At the PET-MAD-S 1.6 (machine-learned potential) level, a neutral vacant Zr site in tetragonal ZrTaNb2 [P4/mmm, No. 123] (32-atom supercell, referenced to the pure elements) shows a defect formation energy of 2.91 eV.

According to GGA-PBEsol, orthorhombic MgTbNi (001) [Cmcm, No. 63] (slab thickness = 9.9 Å) has a mean distance to the nearest neighbour of 2.612 Å, a distance between the film's outermost nuclei of 8.149 Å and a shortest distance between two atoms of 2.428 Å.

At the PET-OMAD-S (machine-learned potential) level, a Ta-for-Mo substitution (site 2 of 2) in triclinic NaMoO2 [P-1, No. 2] (1 out of 8) (remark: doubtful) shows a substitution energy of -1.52 eV.

According to DFT-LDA, a Ni-for-Ti substitution in monoclinic ordered Zr0.5Ti0.5Te2 [P2/m, No. 10] (1 out of 4) (remark: doubtful: it includes the strain energy of another functional's geometry) has a substitution energy of 2.56 eV.

According to r²SCAN, orthorhombic HfCoGe (001) [Pnma, No. 62] (slab thickness = 3.6 Å) has a density of states within about 0.2 eV of the Fermi level of 0.696 states/eV per atom.

At the MS-PBEl level, an Al-for-Ir substitution in orthorhombic IrMoO5 [Amm2, No. 38] (1 out of 4) (remark: doubtful: it includes the strain energy of another functional's geometry) shows a substitution energy of -5.97 eV.

According to PBEsol+DMFT, a neutral Sn vacancy in Co3BSn [Pm-3m] (35-atom cell) has a largest lasting moment of a d shell in the paramagnet of 0.354 μB and a largest instantaneous moment of a d shell of 1.433 μB.

At the r2SCAN+D3(BJ) level, α-ZrI2 (remark: doubtful: the gap is so narrow that the bands may be inverted) shows a mean electron mass of 0.91 m_e.

According to r2SCAN+SOC, Ti substituting for Sn (site 2 of 2) in NbMoSn2S8 [Pmm2] (1 in 4) has a density of states within about 0.4 eV of the Fermi level of 0.413 states/eV per atom.

At the DFT-LDA level, a two-dimensional (2D) nanosheet of monoclinic At2Br [C2, No. 5] (4 layers thick) shows a mean electron mass of 0.44 m_e.

According to GGA-PBEsol, a thin film exposing the (100) face of La2Pd2Ge (approximately 11 Å thick, indexed in the unit cell of the ordered structure) has a work function of 2.80 eV.

According to r2SCAN+D3(BJ)-ATM, monoclinic Ca3Ir2B (100) [C2/c, No. 15] (slab thickness = 13.4 Å) has a density of states within about 0.2 eV of the Fermi level of 0.452 states/eV per atom.

At the DFT-LDA level, tetragonal Pt4NiAg (110) [P4/mmm, No. 123] (slab thickness = 5.8 Å) shows a density of states within about 0.2 eV of the Fermi level of 1.612 states/eV per atom, a spin polarisation near the Fermi level of -21.33 % and a largest spin moment on one atom of 0.630 μB.

At the GGA-PBEsol level, cubic ScAgZn2 (110) [Fm-3m, No. 225] (slab thickness = 18.0 Å) shows a density of states within about 0.2 eV of the Fermi level of 0.394 states/eV per atom.

At the DFT-LDA level, the (110) surface of MgPtCuIn [F-43m] (9.0 Å film) (remark: doubtful) shows a work function of 4.10 eV.

At the GGA-PBEsol level, tetragonal Mg2VNi9 [P4/mmm, No. 123] shows a largest spin moment on one atom of 0.430 μB.

According to EAM (force field), orthorhombic Co5Cu2 [Immm, No. 71] has a lowest optical phonon at the zone centre (negative if imaginary) of 70.21 cm⁻¹.

According to HSE, monoclinic WTi2VC4 (010) [C2/m, No. 12] (slab thickness = 4.5 Å) has a theoretical band gap of 0.00 eV.

According to r²SCAN, tetragonal MnNi6In [P4/mmm, No. 123] has a density of states within about 0.4 eV of the Fermi level of 0.687 states/eV per atom, a spin polarisation near the Fermi level of -39.72 % and a largest spin moment on one atom of 3.613 μB.

According to r2SCAN+D3(BJ), a neutral vacant Se site (site 1 of 4) in monoclinic HfZr2TaSe8 [C2/m, No. 12] (24-atom supercell, referenced to the pure elements) has a defect formation energy of 3.94 eV.

According to HSE, the (11-20) surface of Y2PtAs2 [P63mc] (8.5 Å film) has an electron affinity of 3.59 eV.

At the r2SCAN+rVV10 level, a Si-for-Al substitution in hexagonal Sc4AlN3 [P63/mmc, No. 194] (Si doping level: 16.7%) shows a density of states within about 0.4 eV of the Fermi level of 0.226 states/eV per atom.

At the r2SCAN+SOC level, a neutral vacant Ir site (site 3 of 3) in orthorhombic Hf2Ir5Pt [Pbam, No. 55] (32 atoms per supercell) shows a density of states within about 0.4 eV of the Fermi level of 0.634 states/eV per atom.

At the DD-RSH-CAM level, a neutral vacant Sc site in monoclinic YScAlInN4 [P2/m, No. 10] (32 atoms per supercell) (remark: doubtful: a hybrid seldom loses a moment, so this one has probably kept a false state from its start) shows a theoretical widest gap near the Fermi level of 2.319 eV, a theoretical gap between filled and empty levels of 0.000 eV, a net spin moment of the cell of 0.000 μB and a largest spin moment on one atom of 0.010 μB.

At the r²SCAN level, the (11-20) surface of Co2Ag2Cu [R3m] (5.3 Å film) shows a net moment of 0.77 μB/atom.

At the HSE level, orthorhombic In3GaAl3As7 [Imm2, No. 44] shows a theoretical widest gap near the Fermi level of 1.369 eV and a theoretical gap between filled and empty levels of 1.369 eV.

At the GGA-PBEsol level, Zn3Al3As2PS3 [Cm] shows a mean electronic relative permittivity of 7.539 and a long-wavelength refractive index (mean over directions) of 2.746.

According to HSE, the (110) surface of Mn2FePdNi2 [P4mm] (5.8 Å film) (remark: doubtful: the cells may be in different spin or electronic states, so their differences needn't come from the stated change) has a density of states within about 0.2 eV of the Fermi level of 0.210 states/eV per atom and a spin polarisation near the Fermi level of 12.60 %.

According to GGA-PBEsol, hexagonal CaZnGe (11-20) [P63/mmc, No. 194] (slab thickness = 4.2 Å) (remark: doubtful) has a density of states within about 0.2 eV of the Fermi level of 0.301 states/eV per atom.

At the GGA-PBEsol level, a neutral K interstitial in trigonal KAgRuF6 [P312, No. 149] (27-atom supercell, referenced to the pure elements) shows a defect formation energy of -2.69 eV.

At the HSE level, triclinic Rh2CoNi5Ag4 [P1, No. 1] shows a density of states within about 0.4 eV of the Fermi level of 0.311 states/eV per atom, a spin polarisation near the Fermi level of -17.60 % and a largest spin moment on one atom of 2.184 μB.

At the r2SCAN+D3(BJ) level, a neutral vacant In site in rhombohedral In3GaAl2N6 [R3, No. 146] (24-atom supercell, referenced to the pure elements) shows a defect formation energy of 6.28 eV.